Computed values

We ran DFT-PBEsol on CuTiS2 in R-3m and found that its enthalpy of formation is -0.93 eV atom⁻¹.

We ran DFT (r2SCAN) on Sn2HfGeSb4 in Cm, No. 8 and found that its enthalpy of formation is 0.21 eV atom⁻¹.

When a 2D sheet of NaSbSeTe is calculated with MACE-MPA-0 (machine-learned potential), the enthalpy of formation is -0.54 eV atom⁻¹.

When titanium tin selenide (TiSnSe4) in P-3m1, No. 164 is calculated with r2SCAN+D3(BJ)-ATM (remark: doubtful: it includes the strain energy of another functional's geometry), the enthalpy of formation is -0.83 eV atom⁻¹.

We ran DFT-PBE on TiTaN2O in Fmmm, No. 69 and found that its enthalpy of formation is -1.23 eV atom⁻¹.

When Sr4AlGa3Si4H4 in P3m1, No. 156 is calculated with DFT-PBE (remark: doubtful: it includes the strain energy of another functional's geometry), the enthalpy of formation is -0.41 eV atom⁻¹.

We ran SevenNet-l3i5 (machine-learned potential) on RuCoNiGe6 in P3m1 and found that its enthalpy of formation is -0.19 eV atom⁻¹.

We ran TPSS on iridium thallium silicide (Ir2TlSi2) in P-3m1, No. 164 (remark: doubtful: it includes the strain energy of another functional's geometry) and found that its enthalpy of formation is 0.03 eV atom⁻¹.

When Ge2Ga2Te5 in P-3m1, No. 164 is calculated with rev-vdW-DF2, the enthalpy of formation is -0.13 eV atom⁻¹.

We ran r2SCAN+D3(BJ) on VCl2I2 in Cmmm, No. 65 and found that its enthalpy of formation is -1.09 eV atom⁻¹.

We ran DFT-PBE on AuScSSe in R3m, No. 160 and found that its enthalpy of formation is -0.87 eV atom⁻¹.

When MnFeCo2Ni4 intermetallic in Pmm2, No. 25 is calculated with DFT-PBEsol, the enthalpy of formation is -0.04 eV atom⁻¹.

We ran AM05 on Pd4GeSi in Pmn2_1, No. 31 (remark: doubtful: it includes the strain energy of another functional's geometry) and found that its enthalpy of formation is -0.67 eV atom⁻¹.

When LiLa4VO8 in Cmmm is calculated with PBE+U, the enthalpy of formation is -3.42 eV atom⁻¹.

When Cs2CuCl4 in I4/mmm is calculated with DFT-PBE (remark: doubtful: it includes the strain energy of another functional's geometry), the enthalpy of formation is -1.37 eV atom⁻¹.

When C54 TiGe2 is calculated with DFT-PBEsol (remark: doubtful: it includes the strain energy of another functional's geometry), the enthalpy of formation is -0.51 eV atom⁻¹.

When HfZr2SiO8 in Pmmm, No. 47 is calculated with DFT (r2SCAN), the enthalpy of formation is -3.38 eV atom⁻¹.

We ran DFT (LDA) on cadmium mercury sulfide (CdHg2S3) in Cm, No. 8 (remark: doubtful: it includes the strain energy of another functional's geometry) and found that its enthalpy of formation is -0.38 eV atom⁻¹.

We ran RPBE on ScInO3 in R32 and found that its enthalpy of formation is -2.40 eV atom⁻¹.

When TaSTe in P-6m2, No. 187 is calculated with PBE+D3(BJ), the enthalpy of formation is -0.72 eV atom⁻¹.

We ran DFT-PBE on tantalum manganese antimonide (Ta3Mn3Sb2) in Pmm2, No. 25 and found that its enthalpy of formation is 0.11 eV atom⁻¹.

When a 2D sheet of tungsten molybdenum selenide (WMoSe4) is calculated with DFT-PBE (remark: doubtful: it includes the strain energy of another functional's geometry), the enthalpy of formation is -0.51 eV atom⁻¹.

When MnFePtNi5 in Immm is calculated with SevenNet-0 (machine-learned potential), the enthalpy of formation is -0.07 eV atom⁻¹.

When PdCo3Si4 in R3 is calculated with DFT-PBE, the enthalpy of formation is -0.49 eV atom⁻¹.